DFT results

PBEsol on rescaled r2SCAN geometries predicts that a free-standing 0.67 nm thick (110) film of Rh [Fm-3m] (5 atomic layers) (remark: functionals differ widely on its moments) has a maximum atomic magnetic moment of 0.00 μB.
r2SCAN on rescaled PBEsol geometries predicts that an isolated [110] nanowire with a diameter of 0.61 nm, made of Co (cobalt) [No. 225] (7 atoms per repeat) (remark: a lower magnetic state may have been missed) has a maximum atomic magnetic moment of 2.00 μB, a minimum local magnetic moment (negative if antiparallel to the largest) of 1.85 μB and a sum of local magnetic moments per 7-atom cell of 13.75 μB.
PBEsol on rescaled r2SCAN geometries predicts that an isolated 1.14 nm thick (112) slab of Al$_3$Ti (titanium trialuminide) [No. 139] (D022 structure, 5 atomic layers) (remark: functionals differ widely on its moments) has a maximum atomic magnetic moment of 0.00 μB.
DFT-r2SCAN predicts that an isolated [110] nanowire with a diameter of 1.04 nm, made of W (tungsten) [No. 229] (24 atoms per repeat) (remark: magnetic here, unlike the bulk, perhaps spuriously) has a maximum atomic magnetic moment of 0.11 μB, a minimum local magnetic moment (negative if antiparallel to the largest) of -0.08 μB and a sum of local magnetic moments per 24-atom cell of 0.06 μB.
DFT-r2SCAN predicts that cleavage fracture on (0001) planes in ZrB$_2$ (zirconium diboride) [No. 191] (AlB2-type structure, cut between atomic planes 1.78 Å apart, with Zr outermost on one side and B on the other) (remark: r2SCAN probably overstates the clean faces' magnetism) has a largest site magnetic moment with the two halves pulled rigidly apart by 1.9 Å of 0.15 μB, a largest site magnetic moment with the two halves pulled rigidly apart by 2.6 Å of 0.36 μB, a largest site magnetic moment with the two halves pulled rigidly apart by 3.6 Å of 0.39 μB and a largest site magnetic moment with the two halves moved rigidly far apart of 0.37 μB.
RPBE on rescaled r2SCAN geometries gives an isolated [010] nanowire with a diameter of 0.75 nm, made of RhSi (rhodium silicide) [No. 62] (10 atoms per repeat, as Rh5Si5) (remark: functionals differ widely on its moments; its moments gain little, and may vanish with more k-points) a maximum atomic magnetic moment of 0.00 μB.
PBEsol on rescaled r2SCAN geometries predicts that an isolated [100] nanowire with a diameter of 0.81 nm, made of RuSi (ruthenium monosilicide) [No. 221] (12 atoms per repeat, as Ru6Si6) (remark: functionals differ widely on its moments; its moments gain little, and may vanish with more k-points) has a maximum atomic magnetic moment of 0.00 μB.
PBEsol on rescaled r2SCAN geometries gives an isolated 0.21 nm thick (001) slab of TiSi$_2$ (titanium disilicide) [No. 70] (with a the shortest axis and c the longest, 1 atomic layer) a maximum atomic magnetic moment of 1.18 μB, a minimum local magnetic moment (negative if antiparallel to the largest) of 0.02 μB and a sum of local magnetic moments per 3-atom cell of 1.22 μB.
PBEsol on rescaled r2SCAN geometries predicts that an isolated 0.21 nm thick (0001) slab of VSi$_2$ (vanadium disilicide) [No. 180] (1 atomic layer) has a maximum atomic magnetic moment of 2.35 μB, a minimum local magnetic moment (negative if antiparallel to the largest) of -0.01 μB and a sum of local magnetic moments per 3-atom cell of 2.33 μB.
RPBE on rescaled r2SCAN geometries predicts that an isolated [110] nanowire with a diameter of 0.82 nm, made of Ir (iridium) [No. 225] (10 atoms per repeat) (remark: functionals differ widely on its moments) has a maximum atomic magnetic moment of 0.17 μB, a minimum local magnetic moment (negative if antiparallel to the largest) of 0.03 μB and a sum of local magnetic moments per 10-atom cell of 0.92 μB.
RPBE on rescaled r2SCAN geometries gives an isolated [001] nanowire with a diameter of 0.47 nm, made of NiSi (nickel monosilicide) [No. 62] (8 atoms per repeat, as Ni4Si4) a maximum atomic magnetic moment of 0.48 μB, a minimum local magnetic moment (negative if antiparallel to the largest) of 0.00 μB and a sum of local magnetic moments per 8-atom cell of 1.81 μB.
PBEsol on rescaled r2SCAN geometries gives a free-standing 0.76 nm thick (111) film of CoSi [P213] (12 atomic layers, unlike faces with the top one Co-terminated and cut 0.71 Å above the next Si layer) (remark: functionals differ widely on its moments) a maximum atomic magnetic moment of 0.32 μB, a minimum local magnetic moment (negative if antiparallel to the largest) of -0.01 μB and a sum of local magnetic moments per 24-atom cell of 1.49 μB.
PBEsol on rescaled r2SCAN geometries gives an isolated [111] nanowire with a diameter of 0.46 nm, made of Al$_3$Sc (scandium trialuminide) [No. 221] (7 atoms per repeat, as Al5Sc2) (remark: partly reconstructed from the ideal cut; its moments gain little, and may vanish with more k-points) a maximum atomic magnetic moment of 0.00 μB.
RPBE on rescaled r2SCAN geometries predicts that an isolated [0001] nanowire with a diameter of 0.49 nm, made of Ru (ruthenium) [No. 194] (6 atoms per repeat) has a maximum atomic magnetic moment of 0.31 μB and a sum of local magnetic moments per 6-atom cell of 1.86 μB.
PBEsol on rescaled r2SCAN geometries predicts that an isolated [0001] nanowire with a diameter of 0.73 nm, made of Os (osmium) [No. 194] (13 atoms per repeat) (remark: functionals differ widely on its moments) has a maximum atomic magnetic moment of 0.00 μB.
DFT-r2SCAN predicts that a free-standing 1.75 nm thick (11-20) film of WC [P-6m2] (12 atomic layers) (remark: magnetic here, unlike the bulk, perhaps spuriously; functionals differ widely on its moments) has a maximum atomic magnetic moment of 0.16 μB, a minimum local magnetic moment (negative if antiparallel to the largest) of -0.02 μB and a sum of local magnetic moments per 24-atom cell of 0.26 μB.